{"formula": "gas-phase DEA pathway of HfCl₃(NCO) with HfCl₃⁻ as the ionic fragment and NCO as the neutral fragment", "xc": "B2GP-PLYP-D3(BJ)//ωB97X-D3(BJ)", "remark": "not checked against measurements", "thermochemical reaction threshold ΔE(0 K) [eV]": 4.29}
{"formula": "the reaction Ru(C6H6)(chd)* + O* → Ru(cyclo[CH2CHCHCHCHCH])(C6H6)* + OH* on Ru(10-15)", "case": "chd: 1,3-cyclohexadiene", "xc": "rev-vdW-DF2", "remark": "this method missed its lab check", "E_act vs. separately adsorbed reactants [eV]": 2.03}
{"formula": "monoclinic (P21/c) ZrO2 with Se on 6.25% of the anion sites", "case": "stress-free, Zr32O60Se4 cell", "xc": "r2SCAN meta-GGA", "remark": "not checked against measurements", "shortest pseudocubic lattice parameter [Å]": 5.255, "pseudocubic lattice parameter bpc, with apc ≤ bpc ≤ cpc [Å]": 5.288, "long-axis lattice parameter of the pseudocubic cell [Å]": 5.317}
{"formula": "an adlayer of atomic H on N-terminated ε-TaN(10-11)", "case": "1.12 nm² cell", "xc": "rev-vdW-DF2", "work function at a coverage of 23.2 per nm² [eV]": 5.41, "average Bader charge per adsorbate at a coverage of 23.2 nm⁻² [e]": -0.21}
{"formula": "6-cation-layer free-standing (100) slab of α-PbO₂-structured SnO₂ (Pbcn)", "case": "indexed on a 4.7 × 5.7 × 5.2 Å cell, bare", "xc": "r²SCAN+rVV10", "remark": "not checked against measurements", "surface energy (mean of both faces) [J m⁻²]": 2.1, "energy relative to bulk rutile (P42/mnm) [meV per cation]": 710.8, "relative energy of the corresponding bulk phase (bulk rutile, P42/mnm, taken as zero) [meV per cation]": 41.3, "absolute difference in E_vac between the top and bottom surfaces [eV]": 0.00}
{"formula": "bare (0001)-oriented α-Al₂O₃ substrate", "case": "ordered monolayer of the amine C18H39N (R-NH2 → RNH2*, R = octadecyl), 2.56 molecules per nm², 1 per cell", "xc": "rev-vdW-DF2", "remark": "not checked against measurements", "SAM formation energy per molecule vs the unfunctionalized surface and gas-phase precursor (negative if exothermic) [eV]": -3.25, "ΔE_rxn per unit area (vs uncoated surface + gas, negative if exothermic) [eV/nm²]": -8.3}
{"formula": "Si-substituted ZrO₂ with the tetragonal P42/nmc structure and an Si cation fraction of 6.25%", "case": "clamped to the polar phase's (111) plane at 0% biaxial strain, in its own lowest orientation, one quasi-random Zr30Si2O64 cell", "xc": "HSE06 on r²SCAN+rVV10 geometries", "remark": "the same calculation in r2SCAN+rVV10 missed its lab check", "total energy difference with respect to the Pca2_1 ferroelectric film [meV per formula unit]": -26.1}
{"formula": "amorphous multicomponent oxide with In, Ga and Zn cations in a mole ratio of 1:2:1", "case": "O atom (bonded to 1 Ga and 2 Zn; 2.43 Å from the defect) at an O vacancy holding one H (charge -1; as H on metal; the missing O was bonded to 1 In, 2 Ga and 1 Zn; nearest metals Ga at 1.6 Å, In at 1.8 Å, Ga at 2.1 Å, Zn at 2.6 Å and Zn at 3.6 Å)", "xc": "HSE06 on r²SCAN geometries", "remark": "such values missed their lab check; a learned potential made the glass; metals trap two of the electrons, and in HSE06 such forms are almost never as stable as charge +1", "nuclear quadrupole coupling constant C_Q of ¹⁷O [MHz]": 4.47}
{"formula": "a 3-atom Ta cluster on monolayer WS2", "case": "unreacted with the surface", "xc": "r²SCAN+rVV10", "remark": "this method missed its lab check; rests on an intact structure that is metastable against reacting with the surface", "energy of the heaped or upright form less the flat-lying form [eV]": 1.40}
{"formula": "OH-terminated m-HfO₂(-111) (terminal OH: 2.3 nm⁻², bridging OH: 2.3 nm⁻²)", "case": "F atom (bonded to Xe, and to Hf of the surface) of intact adsorbed XeF2, coverage 0.76 per nm²", "xc": "r²SCAN ΔSCF on r²SCAN+rVV10 geometries", "remark": "its lab check passed, but had no case like this; at best metastable, as a reacted form is lower; less sure, as electrons probably drifted into a level that the hole pulls down", "F 1s XPS binding energy referred to the vacuum level of the surface before adsorption and calibrated to a single measured peak [eV]": 690.58}
{"formula": "Si2N2O", "sg": "Cmc21", "case": "B on Si's site next to interstitial H, charge 0", "xc": "r2SCAN meta-GGA", "atoms-in-molecules (AIM) charge of one silicon atom 2.9 Å from the defect's center [e]": 3.12, "atoms-in-molecules (AIM) charge of one silicon atom 3.1 Å from the defect's center [e]": 3.13, "q_Bader(N) averaged over 2 atoms 3.1 Å from the defect center [e]": -2.31, "atoms-in-molecules (AIM) charge of one silicon atom 3.2 Å from the defect's center [e]": 3.12, "atoms-in-molecules (AIM) charge of one silicon atom 3.4 Å from the defect's center [e]": 3.12, "atoms-in-molecules (AIM) charge of one nitrogen atom 3.5 Å from the defect's center [e]": -2.31}
{"formula": "gas-phase reaction NbF3 → NbF2 + F", "xc": "a collision-limit estimate on ωB97M(2)//PBE0-D3(BJ) with Lindemann falloff", "remark": "not checked against measurements; a ground state's spin is unsure", "log10(k_max / s⁻¹) at 300 °C in 100 Pa N₂, with k_max an upper bound on the rate constant": -35.6}